{"formula": "InGa5P3As3", "sg": "Pmm2, no. 25", "case": "neutral O interstitial, 24 atoms per supercell, pure elements as reference", "xc": "r2SCAN+rVV10", "remark": "doubtful: it includes the strain energy of another functional's geometry", "defect formation enthalpy ΔHf [eV]": -1.5}
{"formula": "Li2CdGeS4", "sg": "Pmn21, no. 31", "case": "neutral Li-on-Ge antisite defect, 32 atoms per supercell, pure elements as reference", "xc": "MACE-MPA-0 (machine-learned potential)", "defect formation enthalpy ΔHf [eV]": 2.4}
{"formula": "beta-tungsten monoboride (1 0 0) surface", "case": "7.9-Å-thick slab", "xc": "r2SCAN+rVV10", "specific surface energy [J/m²]": 4.2}
{"formula": "ruthenium monoboride", "sg": "Immm, no. 71", "xc": "r2SCAN+SOC", "density of states N(E) averaged over approximately EF ± 0.4 eV [states/eV per atom]": 0.313}
{"formula": "Zr5Ge3N", "sg": "P63/mcm, no. 193", "case": "neutral Zr-on-Ge antisite defect, 36 atoms per supercell, pure elements as reference", "xc": "DFT-LDA", "remark": "doubtful: it includes the strain energy of another functional's geometry", "defect formation enthalpy ΔHf [eV]": 3.1}
{"formula": "Ca4Pd4AsP3", "sg": "Fmm2", "xc": "r2SCAN meta-GGA", "formation energy from the elements [eV atom⁻¹]": -1.1}
{"formula": "dimolybdenum carbide", "sg": "Pnnm, no. 58", "case": "neutral Mo vacancy, 24-atom simulation cell, Mo-rich chemical potentials", "xc": "vdW-DF2", "remark": "doubtful: it includes the strain energy of another functional's geometry", "defect formation enthalpy ΔHf [eV]": 1.3}
{"formula": "HgZn5Te6", "sg": "P-4m2, no. 115", "case": "neutral Zn interstitial, 24 atoms per supercell, pure elements as reference", "xc": "HSE06 hybrid DFT", "remark": "doubtful: it includes the strain energy of another functional's geometry", "defect formation enthalpy ΔHf [eV]": 1.6}
{"formula": "Ba2AuN2", "sg": "P-1, no. 2", "case": "neutral N vacancy, 30 atoms per supercell", "xc": "r2SCAN-L", "density of states N(E) averaged over approximately EF ± 0.4 eV [states/eV per atom]": 0.509}
{"formula": "Mg6STeSe4", "sg": "C2/m, no. 12", "xc": "r2SCAN meta-GGA", "atomic volume [Å³/atom]": 21}
{"formula": "cubic barium stannate", "case": "substitutional Na on the Sn site, sublattice concentration 1/8", "xc": "DFT-LDA", "remark": "doubtful: the moment doesn't fit the electron count, so bands are partly filled on this k-mesh", "net spin magnetic moment per cell [μB]": 2.488, "maximum spin magnetic moment on a single atom [μB]": 0.216}
{"formula": "Ti3Co2Pd2As4", "sg": "Pm, no. 6", "case": "neutral Co vacancy (11-fold site), 33 atoms per supercell, pure elements as reference", "xc": "GGA-PBEsol", "defect formation enthalpy ΔHf [eV]": 1.0}